First-principles data

B2GP-PLYP-D3(BJ)//ωB97X-D3(BJ) gives the gas-phase dissociative ionization e⁻ + PH2Me → PH2 + CH3⁺ + 2 e⁻ (remark: not checked against measurements) a thermochemical reaction threshold ΔE(0 K) of 12.69 eV.
RPBE predicts that the Σ33 [11-2] symmetrical tilt boundary on the (714) plane in b.c.c. tantalum (remark: not checked against measurements; may depend on the cell's size) has a work of separation of 3.56 J/m2.
scalar-relativistic MP2 gives the Al–Au pair (neutral atoms, isolated) (lowest state found, referenced to the free atoms) (remark: not checked against measurements) an interaction potential at an internuclear distance of 1.2 Å of 49.17 eV, an interaction potential at an internuclear distance of 1.3 Å of 30.42 eV, an interaction potential at an internuclear distance of 1.4 Å of 18.35 eV, an interaction potential at an internuclear distance of 1.5 Å of 10.46 eV, an interaction potential at an internuclear distance of 1.6 Å of 5.246 eV and an interaction potential at an internuclear distance of 1.8 Å of -0.472 eV.
LAK on r2SCAN geometries predicts that a Ga atom (bonded to 5 O; 3.50 Å from the defect) (the lower in coupling of 2 such) at an O vacancy (charge 0; the missing O was bonded to 1 In and 2 Ga; nearest metals Ga at 1.5 Å, Ga at 1.5 Å, In at 2.3 Å, Ga at 2.7 Å and Ga at 3.5 Å) in amorphous In-Ga-Zn oxide (In:Ga:Zn = 2:3:1) (remark: such values missed their lab check; a learned potential made the glass) has a ⁷¹Ga C_Q of -18.1 MHz.
HSE06 ΔSCF on r2SCAN+rVV10 geometries gives a surface Si atom (bonded to 3 Si, and to C of the adsorbate; 0.1 Å above the adsorbate-free surface's top heavy atom) beside reacted C2H4 (turned into C2H5 (with H from the slab, on Si)) on Si(111), with one H on each top Si atom (coverage 0.87 per nm²) (remark: other products may be lower) a Si 2p3/2 binding energy (referenced to the vacuum level of the adsorbate-free surface, calibrated to one measured line) of 104.17 eV and a Si 2p3/2 core-level shift with respect to the substrate line of 0.11 eV.
DFT (PBEsol) gives the band of the bend of OH bonded to Si (the higher in wavenumber of 2 such; one mode per cell) at the reacting site before the step O-SiHCl2* + H2O → O-SiHCl(OH)* + HCl (earlier: SiHCl3 binds at O-H and loses Cl as HCl) on amorphous SiO2 with 4.1 OH per nm² (1.5 nm² cell) (remark: such values missed their lab check in r2SCAN+rVV10; one small patch, and a learned potential made the glass) a harmonic frequency of 1178 cm⁻¹.
HSE06 + Boltzmann transport with a constant mean free path predicts that C15 Al2Y (r2SCAN-optimized geometry) (remark: not checked against measurements) has an orbital MR (B ⊥ I, Bλ = 100 T nm, three-axis average) of 2.0 %, an orbital MR (B ⊥ I, Bλ = 1000 T nm, three-axis average) of 50 %, a longitudinal orbital MR ratio [ρ(B) − ρ(0)]/ρ(0) at Bℓ = 100 T nm, three-axis mean of 1.1 % and a longitudinal orbital MR ratio [ρ(B) − ρ(0)]/ρ(0) at Bℓ = 1000 T nm, three-axis mean of 15 %.
ωB97M-V/SMD//B3LYP-D4 with 12 explicit outer waters plus a DLPNO-CCSD(T) correction found without them gives the reaction [TiOF2(OH)2]²⁻ + HF ⇌ [TiOF3(OH)]²⁻ + H2O in aqueous solution (remark: not checked against measurements, and ωB97M-V/SMD's mean absolute error on binding constants is 1.8 log units) a log_10 K (25 °C) of 6.6.
r2SCAN+rVV10 predicts that (0001)-oriented α-Al2O3 with 5.1 HF/nm² adsorbed on a previously adsorbate-free surface (lateral cell area of 1.37 nm²) (remark: a rebuilt layer, which a real surface needn't reach) has an initial mean Bader charge of surface O later bonded to 1 added H of -1.71 e, a mean atoms-in-molecules (AIM) Bader charge after the modification for surface O having 1 added H in its coordination shell of -1.50 e, a mean d(O–Al) of intact back bonds, pre-modification, surface O receiving 1 added H of 1.804 Å and a post-modification average O–Al back-bond distance (unbroken bonds) at surface O sites with 1 added H of 1.944 Å.
r2SCAN-D4//ωB97X-D3(BJ) predicts that the gas-phase ion-pair formation e⁻ + MoCpCl(CO) → MoCpCl⁻ + CO⁺ + e⁻ (remark: not checked against measurements) has a thermochemical reaction threshold ΔE(0 K) of 14.84 eV.
ωB97M-V/SMD//B3LYP-D4 predicts that the aqueous cleavage of the Si-N bond of Si(NHSiH3)(NH2)2-NH2 (a cluster model of silicon nitride) by acid hydrolysis with H3O⁺ (3 further explicit waters, etchant at 1 mol/L, associative path) (remark: this method missed its lab check) has a Gibbs free energy of the reactant complex relative to the separated reactants at 25 °C of -18.9 kJ mol⁻¹, a free energy of the Si–O bond-forming transition state TS1 relative to the isolated reactants at 25 °C of -4.6 kJ mol⁻¹, a Gibbs free energy of the first intermediate (adduct) relative to the separated reactants at 25 °C of -8.1 kJ mol⁻¹, a second-intermediate free energy referenced to the free reactants (adduct, 25 °C) of 3.4 kJ mol⁻¹, a Gibbs energy ΔG at 25 °C of the third intermediate (an adduct) referenced to infinitely separated reactants of -74.0 kJ mol⁻¹ and a Gibbs free energy change at 25 °C on going from the separated reactants to transition state 4 (breaking of the Si-N bond) of -49.0 kJ mol⁻¹.
PBE0-D3(BJ) on r2SCAN+rVV10 geometries gives one Xe atom in FSG (SiOF) with 7 at.% F (modeled as Si36F8O68) (deepest energy well in a single cell, centered 2.98 Å from the closest atom of the undisturbed matrix, with a closest contact of 3.19 Å between Xe and F) (remark: not checked against measurements; the glass is a bond-switching model) a solution energy (relative to the free gas, negative if bound) of -0.22 eV.
HSE06 hybrid DFT gives a Si vacancy near the interface of pseudomorphic Si0.75Ge0.25 on Si(001) (depth in Si0.75Ge0.25 = 7.6 Å relative to interface 1, first-shell neighbours 1×Ge, 3×Si) (remark: one site in one model; one charge is only metastable; this method missed its lab check) a defect level (+1/0) above E_V of silicon of 0.13 eV and a separation of the Si conduction-band bottom from the +1/0 charge-state transition level, E_CBM − ε of 1.00 eV.
RPBE + dilute-defect thermodynamics gives dihafnium silicide (Hf2Si) [I4/mcm] (off-stoichiometric, +0.2 at.% Hf) (remark: the same calculation in r2SCAN missed its lab check on diffusion in compounds) an effective activation energy of Hf vacancy diffusion along the c axis at 300 °C (formation + migration) of 6.41 eV, an effective activation energy of Si vacancy diffusion along the c axis at 300 °C (formation + migration) of 1.86 eV, an effective activation energy for diffusion along c via the Hf antisite-vacancy pair at 300 °C (formation + migration) of 2.31 eV, an effective activation energy for diffusion along c via the Si antisite-vacancy pair at 300 °C (formation + migration) of 11.39 eV, a Q_2V,eff (∥ c, 300 °C), E_f,2V + E_m,2V of 5.38 eV and a c-axis effective activation energy for diffusion mediated by Si interstitials at 300 °C, E_f + E_m of 6.88 eV.
PBE0-D3(BJ)//ωB97X-D3(BJ) gives the gas-phase dissociation SeCl(NCO) → Se(NCO) + Cl (remark: not checked against measurements) a bond strength (BDE, 0 K) of 2.52 eV.
HSE06 hybrid DFT gives interstitial oxygen in an orthorhombic-phase Hf0.5Zr0.5O2 stack with (001)-oriented tungsten top and bottom electrodes (6.6 Å from the electrode's outer plane at interface 1, in the orthorhombic Hf0.5Zr0.5O2, 7.5×10¹³ per cm²) (remark: one site in one model; the defect moves or rebonds away from this site; includes a wider rearrangement of the stack; only one void was searched; not checked against measurements) a defect formation energy at the electrode Fermi level, referenced to O2 molecules of -4.73 eV.
transition-state theory on r2SCAN+rVV10 (no better than guessing on published processes) predicts that the initial uptake of bis(ethylcyclopentadienyl)ruthenium after the inhibitor methoxytrimethylsilane (100 Pa; a layer with a one-molecule gap in each cell wherever it stays) on bare Ru(0001) versus methylated amorphous SiO2 (a model of SiOCH), with 2.8 Si-CH3 and 1.4 OH per nm² (precursor at 10 Pa) (remark: this method missed its lab check on sticking probabilities; first steps on ideal surfaces, not a film's selectivity; one patch of a glass that a learned potential made; the slab may have a lower form; this approach missed its lab check on selectivity; uptake on Ru(0001) is rough; uptake on SiOCH may be too high) has a log10 of the relative uptake rate on Ru(0001) versus SiOCH at 250 °C of 17.7 and a log10 of the relative uptake rate on Ru(0001) versus SiOCH at 350 °C of 14.0.
rev-vdW-DF2 predicts that the elementary step CH3CHCH2* + * → CH2CHCH2* + H* on Cu(111) has a stretched C-H bond length in the TS geometry (bond breaking) of 1.61 Å, an abs(ν_imag) at the TS, rigid slab of 1013 cm⁻¹, a q_ads(TS), net Bader charge of -0.22 e and an E_ZPE(TS) − E_ZPE(IS) of -0.18 eV.
ωB97M-V//ωB97X-D3(BJ) predicts that gaseous Zr(MeCp)2(OMe) (name: methoxobis(methylcyclopentadienyl)zirconium) (remark: not checked against measurements) has a vertical IE of 5.48 eV and an adiabatic ionisation energy of 5.41 eV.
r2SCAN meta-GGA gives a Zn atom (bonded to 4 O; 3.57 Å from the defect) at an O vacancy (charge +2; the missing O was bonded to 2 In and 2 Zn; nearest metals Zn at 1.9 Å, In at 2.2 Å, In at 2.3 Å, Zn at 2.5 Å and In at 3.6 Å) in amorphous In-Ga-Zn oxide (In:Ga:Zn = 3:1:2) (remark: not checked against measurements; a learned potential made the glass; without the cell's charged background, about 0.2 eV higher per unit of positive charge; with the core hole its sign may differ) a Zn 1s binding energy shift without final-state effects, relative to the Zn average in the defect-free film of 0.05 eV and a change in the atom's initial-state Zn 1s binding energy on introducing the defect of 0.13 eV.
HSE06 (partly with r2SCAN force constants) + T-matrix and Boltzmann transport gives interstitial Mg (Mg_{i}) in bixbyite indium(III) oxide (1E20 defects/cc, defect charge +2, free-carrier scattering off) (remark: the same calculation in r2SCAN missed its lab check on dopants that give free carriers; the defect's scattering is probably a little low) a k_L (T = 300 K, boundary scattering length 20 nm) of 3.30 W/(m·K), a k_L (T = 300 K, boundary scattering length 100 nm) of 5.25 W/(m·K) and a k_L (T = 300 K, boundary scattering length 1000 nm) of 8.72 W/(m·K).
HSE06 on r2SCAN geometries predicts that an O atom (bonded to 3 In and 1 Ga; 3.04 Å from the defect) at an O vacancy holding one H (charge +1; as H on metal; the missing O was bonded to 2 In and 1 Ga; nearest metals Ga at 2.0 Å, In at 2.4 Å, In at 2.7 Å, In at 3.1 Å and In at 3.3 Å) in amorphous In-Ga-Zn oxide (In:Ga:Zn = 10:1:1) (remark: such values missed their lab check; a learned potential made the glass) has a ¹⁷O quadrupolar coupling constant C_Q of 3.88 MHz.
HSE06 hybrid DFT predicts that a Ni substitutional on Cd (Ni_{Cd}) in zinc-blende cadmium sulphide has a d_NN(Ni–S) at q = 0 of 2.36 Å and a displacement of Ni from the lattice site in charge state 0 of 0.08 Å.
B2GP-PLYP-D3(BJ)//ωB97X-D3(BJ) gives the gas-phase dissociative ionization e⁻ + MoCp2(NH2)2 → MoCp(NH2)2⁺ + Cp + 2 e⁻ (remark: not checked against measurements; a ground state's spin is unsure) a thermochemical reaction threshold ΔE(0 K) of 8.58 eV.